Relaxed structures from a DFT study of an ordered monolayer of the thiol C8H18S (R-SH → RS* + ½ H2, R = octyl) on bare Pd(111)

They can include metastable forms, forms that only their symmetry keeps from distorting, and reference structures, such as a clean host or a free molecule. Many lattices were held, and may come from another functional. Learned potentials proposed many of the starting structures, and made any amorphous part.

A slab (8 C, 17 H, 12 Pd and 1 S atoms), relaxed in rev-vdW-DF2 with the first 6 atoms held:
38
Lattice="-4.1264 2.3824 0 0 -4.7647 0 0 0 36" pbc="T T F"
Pd -2.751 -3.176 1
Pd 0 -3.176 1
Pd -1.375 -0.794 1
Pd -1.375 -3.97 3.246
Pd -2.751 -1.588 3.246
Pd 0 -1.588 3.246
Pd -0.001 -4.762 5.5
Pd -1.369 -2.398 5.52
Pd -2.764 0.019 5.522
Pd -1.425 -0.82 7.726
Pd -0.096 -3.194 7.838
Pd -2.812 1.52 7.838
S -3.041 -1.75 9.554
H -0.852 -0.549 10.497
C -4.096 2.328 10.927
H -3.037 0.475 11.206
H -0.296 -3.929 11.494
C -3.263 1.388 11.787
H -2.287 -2.905 12.01
H -0.808 -1.821 12.898
C -3.956 1.035 13.105
H -2.908 -0.83 13.451
H -0.058 -0.418 13.661
C -3.118 0.114 13.99
H -2.131 0.585 14.163
H -0.629 -3.057 15.166
C -3.772 -0.196 15.336
H -2.711 -2.045 15.725
H -3.989 0.753 15.863
C -2.923 -1.088 16.24
H -1.939 -0.609 16.401
H -0.416 -4.263 17.426
C -3.576 -1.37 17.593
H -2.442 -3.174 18.052
H -3.824 -0.412 18.083
C -2.703 -2.211 18.521
H -1.76 -1.69 18.754
H -3.21 -2.428 19.474

A slab (8 C, 17 H, 12 Pd and 1 S atoms), relaxed in rev-vdW-DF2 with the first 6 atoms held:
38
Lattice="-4.1264 2.3824 0 0 -4.7647 0 0 0 36" pbc="T T F"
Pd -2.751 -3.176 1
Pd 0 -3.176 1
Pd -1.375 -0.794 1
Pd -1.375 -3.97 3.246
Pd -2.751 -1.588 3.246
Pd 0 -1.588 3.246
Pd -1.389 -2.377 5.491
Pd -2.746 0.017 5.522
Pd -0.013 -0.016 5.523
Pd -4.085 -0.815 7.705
Pd -1.315 -0.804 7.846
Pd -2.71 1.54 7.844
S -1.874 -2.093 9.66
H -0.039 -4.044 10.347
H -3.09 -0.28 10.709
C -3.186 -1.378 10.761
C -3.008 -1.908 12.18
H -3.038 1.751 12.162
H -0.856 -1.749 12.286
H -3.889 -1.588 12.77
C -1.736 -1.446 12.883
H -1.718 -0.338 12.912
H -1.664 -3.111 14.258
C -1.618 -2.006 14.301
H -3.591 0.477 14.449
H -2.499 -1.693 14.892
C -0.348 -1.588 15.035
H -0.299 -0.483 15.079
H -0.291 -3.258 16.414
C -0.246 -2.153 16.453
H -2.223 0.33 16.601
H -1.128 -1.836 17.041
C -3.103 0.656 17.184
H -3.057 1.76 17.206
H -3.029 -0.99 18.618
C -3.011 0.113 18.608
H -2.081 0.436 19.105
H -3.858 0.462 19.221

A slab (8 C, 17 H, 12 Pd and 1 S atoms), relaxed in rev-vdW-DF2 with the first 6 atoms held:
38
Lattice="-4.1264 2.3824 0 0 -4.7647 0 0 0 36" pbc="T T F"
Pd -2.751 -3.176 1
Pd 0 -3.176 1
Pd -1.375 -0.794 1
Pd -1.375 -3.97 3.246
Pd -2.751 -1.588 3.246
Pd 0 -1.588 3.246
Pd -1.382 -2.387 5.53
Pd -2.739 -0.009 5.521
Pd -4.118 2.374 5.485
Pd -2.69 -3.155 7.828
Pd -4.083 -0.757 7.763
Pd -1.351 -0.75 7.817
S -4.079 2.143 9.569
H -1.183 -2.132 10.522
C -0.459 -1.407 10.929
H -3.054 -0.526 10.985
H -0.981 -0.733 11.627
C -3.431 0.284 11.632
H -2.598 0.996 11.785
H -0.702 -3.241 12.829
C -3.908 -0.262 12.984
H -2.654 -2.016 13.151
H -0.081 -1.793 13.624
C -2.896 -1.115 13.743
H -1.948 -0.554 13.853
H -0.245 -4.434 15.016
C -3.405 -1.523 15.125
H -2.233 -3.328 15.353
H -3.628 -0.611 15.711
C -2.444 -2.402 15.92
H -1.472 -1.882 16.023
H -3.941 1.475 17.197
C -2.978 -2.759 17.308
H -1.783 0.209 17.617
H -3.208 -1.829 17.857
C -2.02 1.152 18.133
H -1.069 -3.085 18.31
H -2.45 0.901 19.116

A slab (16 C, 34 H, 28 Pd and 2 S atoms), relaxed in rev-vdW-DF2 with the first 14 atoms held:
80
Lattice="-9.6282 2.3824 0 0 -4.7647 0 0 0 36" pbc="T T F"
Pd -5.502 -3.176 1
Pd -2.751 -3.176 1
Pd 0 -3.176 1
Pd -6.877 -0.794 1
Pd -4.126 -0.794 1
Pd -1.375 -0.794 1
Pd -8.253 1.589 1
Pd -1.375 -3.97 3.246
Pd -8.253 -1.588 3.246
Pd -5.502 -1.588 3.246
Pd -2.751 -1.588 3.246
Pd 0 -1.588 3.246
Pd -6.877 0.795 3.246
Pd -4.126 0.795 3.246
Pd -6.867 -2.35 5.536
Pd -1.376 -2.38 5.513
Pd -8.258 -0.002 5.524
Pd -5.512 0.011 5.499
Pd -2.743 -0.01 5.479
Pd -9.623 2.381 5.483
Pd -4.132 -2.417 5.551
Pd -4.12 -0.786 7.706
Pd -8.217 1.597 7.746
Pd -2.837 -3.146 7.809
Pd -1.35 -0.894 7.764
Pd -9.493 -0.776 7.784
Pd -5.493 -3.176 7.897
Pd -6.822 -0.831 7.863
S -1.327 -3.986 9.268
S -6.407 0.475 9.706
H -4.275 -0.717 9.948
C -4.973 -0.221 10.657
H -9.58 1.13 10.825
C -1.164 -4.249 11.08
H -4.451 0.656 11.077
H -8.654 -2.178 11.201
H -5.937 -2.047 11.282
H -2.107 0.031 11.384
C -9.586 2.046 11.448
H -1.119 -3.243 11.531
C -5.399 -1.199 11.745
H -3.477 -2.19 11.792
H -6.105 -0.713 12.445
C -4.167 -1.699 12.51
H -8.45 -0.116 12.748
H -3.614 -0.828 12.913
C -0.011 -0.702 12.934
H -0.972 -1.213 13.144
H -7.529 1.307 13.249
H -5.016 1.224 13.286
C -8.493 0.782 13.395
H -0.021 -4.543 13.545
H -2.529 -3.604 13.699
C -4.475 -2.653 13.666
C -3.212 -3.096 14.408
H -5.164 -2.159 14.377
H -7.463 -1.445 14.716
H -2.666 -2.199 14.76
C -8.646 0.36 14.856
H -9.618 -0.158 14.983
H -4.034 -0.148 15.258
H -6.554 -0.027 15.252
C -7.526 -0.547 15.361
H -8.702 1.263 15.496
H -1.55 -0.23 15.604
C -3.479 0.747 15.599
H -4.145 -3.504 16.319
C -2.202 0.307 16.318
H -1.636 -3.562 16.633
H -6.45 -2.763 16.716
C -7.708 -0.982 16.816
H -8.662 -1.533 16.914
H -3.041 -1.481 17.249
C -6.554 -1.847 17.322
H -5.599 -1.3 17.264
C -2.475 -0.578 17.534
H -7.809 -0.084 17.454
H -1.542 -0.908 18.018
H -3.072 -0.038 18.288
H -6.699 -2.154 18.37

A slab (16 C, 34 H, 28 Pd and 2 S atoms), relaxed in rev-vdW-DF2 with the first 14 atoms held:
80
Lattice="-9.6282 2.3824 0 0 -4.7647 0 0 0 36" pbc="T T F"
Pd -5.502 -3.176 1
Pd -2.751 -3.176 1
Pd 0 -3.176 1
Pd -6.877 -0.794 1
Pd -4.126 -0.794 1
Pd -1.375 -0.794 1
Pd -8.253 1.589 1
Pd -1.375 -3.97 3.246
Pd -8.253 -1.588 3.246
Pd -5.502 -1.588 3.246
Pd -2.751 -1.588 3.246
Pd 0 -1.588 3.246
Pd -6.877 0.795 3.246
Pd -4.126 0.795 3.246
Pd -6.865 -2.369 5.528
Pd -1.379 -2.365 5.53
Pd -8.249 0 5.481
Pd -5.502 -0.005 5.496
Pd -2.734 -0.003 5.494
Pd -9.621 2.377 5.488
Pd -4.124 -2.426 5.558
Pd -9.596 -0.823 7.721
Pd -4.109 -0.809 7.701
Pd -6.878 -0.865 7.806
Pd -1.326 -0.832 7.836
Pd -8.25 1.552 7.756
Pd -5.477 -3.19 7.881
Pd -2.756 -3.163 7.855
S -1.951 0.436 9.645
S -6.548 0.485 9.635
H -4.489 -0.796 9.859
H -9.562 -0.555 10.049
C -5.141 -0.261 10.582
C -0.706 -3.426 10.676
H -4.558 0.589 10.969
H -1.296 -2.626 11.159
H -8.98 2.121 11.197
H -6.185 -2.021 11.287
H -3.712 -2.353 11.502
C -0.088 -4.371 11.701
C -5.539 -1.218 11.691
H -0.872 -0.274 12.113
C -4.262 -1.812 12.298
H -8.322 -0.501 12.44
H -6.121 -0.692 12.47
H -3.591 -0.989 12.611
C -9.06 -1.217 12.849
H -5.169 1.196 13.194
H -2.665 -3.861 13.259
H -0.203 -2.985 13.355
H -7.597 -2.722 13.39
C -4.498 -2.738 13.489
C -8.394 -2.129 13.879
C -3.196 -3.302 14.055
H -9.136 1.899 14.243
H -2.529 -2.462 14.328
H -5.032 -2.184 14.284
H -7.004 -0.695 14.723
H -1.562 -0.569 15.039
H -4.049 -0.287 15.006
C -7.81 -1.372 15.072
C -3.386 0.559 15.272
H -8.585 -0.71 15.506
H -6.572 -3.03 15.714
C -2.069 0.016 15.829
H -1.396 -3.901 16.058
H -3.918 -3.646 16.066
C -7.265 -2.294 16.165
H -8.098 1.875 16.588
H -2.88 -1.729 16.86
H -5.715 -0.954 16.853
C -2.248 -0.851 17.075
C -6.544 -1.545 17.287
H -1.281 -1.219 17.454
H -7.234 -0.805 17.737
H -2.734 -0.286 17.887
H -5.289 -3.203 17.955
C -5.999 -2.47 18.376
H -6.811 -3.042 18.856
H -5.473 -1.906 19.163

A slab (16 C, 34 H, 28 Pd and 2 S atoms), relaxed in rev-vdW-DF2 with the first 14 atoms held:
80
Lattice="-9.6282 2.3824 0 0 -4.7647 0 0 0 36" pbc="T T F"
Pd -5.502 -3.176 1
Pd -2.751 -3.176 1
Pd 0 -3.176 1
Pd -6.877 -0.794 1
Pd -4.126 -0.794 1
Pd -1.375 -0.794 1
Pd -8.253 1.589 1
Pd -1.375 -3.97 3.246
Pd -8.253 -1.588 3.246
Pd -5.502 -1.588 3.246
Pd -2.751 -1.588 3.246
Pd 0 -1.588 3.246
Pd -6.877 0.795 3.246
Pd -4.126 0.795 3.246
Pd -6.886 -2.362 5.521
Pd -4.109 -2.396 5.503
Pd -1.379 -2.373 5.531
Pd -8.244 0.006 5.495
Pd -5.5 -0.011 5.486
Pd -2.739 0 5.496
Pd -9.619 2.365 5.533
Pd -5.514 -3.183 7.705
Pd -0.026 -3.194 7.718
Pd -2.808 -3.195 7.847
Pd -6.877 -0.828 7.835
Pd -4.165 -0.832 7.754
Pd -8.309 1.584 7.84
Pd -1.404 -0.832 7.857
S -2.401 0.199 9.646
S -7.591 0.384 9.649
H -5.605 -2.929 9.916
H -0.429 -3.21 10.17
C -6.328 1.342 10.602
C -1.178 -3.748 10.776
H -6.902 -2.617 11.095
H -5.003 -0.295 11.061
H -9.57 1.665 11.1
H -1.765 -2.996 11.334
C -5.602 0.46 11.605
C -0.52 0.006 11.706
H -3.978 -2.902 11.872
H -8.464 -1.103 12.163
H -1.293 -0.577 12.242
H -6.333 -0.091 12.226
C -4.696 -3.46 12.505
C -9.229 -1.683 12.716
H -5.306 -2.691 13.018
H -3.317 -0.277 13.038
H -7.931 1.389 13.114
H -0.181 -3.322 13.295
C -3.941 0.483 13.547
C -8.542 -2.648 13.683
H -2.359 -2.835 13.844
H -6.9 -1.327 14.177
H -4.665 -0.086 14.163
H -9.307 1.515 14.212
C -3.074 -3.415 14.461
C -7.666 -1.926 14.708
H -3.715 -2.663 14.961
H -1.651 -0.185 15.024
H -6.33 1.191 15.156
H -8.285 -1.196 15.263
C -2.304 0.56 15.518
C -6.972 -2.857 15.703
H -0.743 -2.743 15.824
H -3.018 -0.027 16.129
H -5.38 -1.49 16.216
H -7.732 1.292 16.223
C -1.464 -3.316 16.437
C -6.136 -2.107 16.739
H -2.121 -2.564 16.913
H -0.061 -0.101 17.064
H -4.781 1.018 17.225
H -6.785 -1.393 17.279
C -0.717 -4.102 17.514
C -5.444 -3.032 17.739
H -0.088 -3.444 18.136
H -1.422 0.142 18.182
H -6.183 1.146 18.309
H -4.835 -2.468 18.463

A slab (8 C, 17 H, 16 Pd and 1 S atoms), relaxed in rev-vdW-DF2 with the first 8 atoms held:
42
Lattice="2.7509 4.7647 0 -2.7509 4.7647 0 0 0 36" pbc="T T F"
Pd 0 1.589 1
Pd -1.375 3.971 1
Pd 1.376 3.971 1
Pd 0 6.354 1
Pd 0 3.177 3.246
Pd -1.375 5.559 3.246
Pd 1.376 5.559 3.246
Pd 0 7.942 3.246
Pd 0.008 0.021 5.492
Pd 1.379 2.4 5.511
Pd -0.001 4.786 5.493
Pd -1.372 2.383 5.57
Pd 1.383 4.054 7.736
Pd -0.024 1.684 7.846
Pd -1.369 4.052 7.776
Pd 0.038 6.449 7.854
S -1.374 6.031 9.615
H 1.673 3.647 10.145
H -0.743 3.194 10.552
C 1.356 2.759 10.726
C -0.016 2.961 11.354
H -0.619 7.314 11.485
H -0.355 2.019 11.827
H 0.381 5.012 11.909
H -2.069 4.66 12.234
C 0.009 4.086 12.393
C -1.357 4.356 13.026
H 0.741 3.84 13.186
H -1.755 3.414 13.453
H -0.892 6.361 13.698
H -0.627 1.286 13.982
C -1.307 5.423 14.12
C 0.086 0.953 14.76
H -0.595 5.107 14.907
H 2.416 4.78 15.174
H 0.591 2.935 15.46
H 0.833 7.44 15.737
C 0.156 2.004 15.87
C -1.207 2.304 16.494
H 0.858 1.66 16.652
H 1.105 6.161 16.94
H -1.133 3.065 17.287

A slab (8 C, 17 H, 16 Pd and 1 S atoms), relaxed in rev-vdW-DF2 with the first 8 atoms held:
42
Lattice="-5.5019 0 0 0 -4.7647 0 0 0 36" pbc="T T F"
Pd -2.751 -3.176 1
Pd 0 -3.176 1
Pd -4.126 -0.794 1
Pd -1.375 -0.794 1
Pd -4.126 -3.97 3.246
Pd -1.375 -3.97 3.246
Pd -2.751 -1.588 3.246
Pd 0 -1.588 3.246
Pd -5.496 -4.756 5.529
Pd -4.12 -2.396 5.502
Pd -1.365 -2.395 5.489
Pd -2.756 -0.035 5.517
Pd -2.682 -3.228 7.738
Pd -5.457 -3.249 7.832
Pd -4.024 -0.828 7.828
Pd -1.327 -0.826 7.772
S -5.085 -1.827 9.594
H -3.179 -3.302 10.073
H -2.383 -1 10.618
C -3.8 -2.616 10.684
H -4.38 -3.227 11.401
C -2.947 -1.568 11.383
H -1.348 -2.947 11.839
H -3.596 -0.841 11.908
H -0.476 -0.657 12.333
C -1.977 -2.211 12.376
H -2.55 -2.788 13.13
C -1.084 -1.195 13.088
H -5.054 -2.62 13.641
H -1.714 -0.426 13.576
C -0.168 -1.839 14.129
H -4.133 -0.312 14.11
H -0.788 -2.372 14.877
C -4.752 -0.854 14.853
H -3.245 -2.314 15.364
H -5.361 -0.081 15.359
C -3.836 -1.531 15.874
H -2.27 -0.012 15.86
H -4.458 -2.061 16.62
C -2.897 -0.558 16.585
H -3.463 -4.573 17.162
H -2.223 -1.08 17.283

A slab (8 C, 17 H, 16 Pd and 1 S atoms), relaxed in rev-vdW-DF2 with the first 8 atoms held:
42
Lattice="2.7509 4.7647 0 -2.7509 4.7647 0 0 0 36" pbc="T T F"
Pd 0 1.589 1
Pd -1.375 3.971 1
Pd 1.376 3.971 1
Pd 0 6.354 1
Pd 0 3.177 3.246
Pd -1.375 5.559 3.246
Pd 1.376 5.559 3.246
Pd 0 7.942 3.246
Pd -1.374 2.383 5.504
Pd 1.371 2.38 5.503
Pd -0.004 4.764 5.5
Pd -2.733 4.777 5.55
Pd 1.354 3.959 7.741
Pd -1.416 3.981 7.842
Pd -0.027 6.34 7.759
Pd -0.016 1.55 7.858
S -0.905 2.675 9.649
H 1.314 3.621 10.133
H -0.272 5.493 10.547
C 0.39 3.453 10.721
C -0.116 4.745 11.349
H 0.607 2.685 11.487
H -1.105 4.573 11.817
H 1.859 5.419 11.912
H 0.334 7.369 12.235
C 0.869 5.281 12.392
C 0.422 6.599 13.025
H 1.014 4.521 13.184
H -0.595 6.476 13.449
H -0.362 2.432 13.703
H -1.883 4.427 13.981
C 1.369 7.088 14.123
C -1.807 3.645 14.762
H 1.449 6.312 14.908
H -0.075 8.304 15.183
H 0.163 4.215 15.446
H -1.338 6.247 15.718
C -0.858 4.122 15.863
C -1.284 5.453 16.481
H -0.794 3.347 16.649
H -2.283 5.373 16.942
H -0.582 5.785 17.262
